Calculated properties

cubic Ir7 Ti1 (Fm-3m), point defect Au_Ir (next to 10 Ir and 2 Ti), 1 out of 28 | DFT-r2SCAN | energy of substitution 1.27 eV
tetragonal ordered YCu2Ga0.5Al1.5 (P-4m2), point defect Ge_Ga, 1 out of 4 | DFT-r2SCAN | energy of substitution -0.04 eV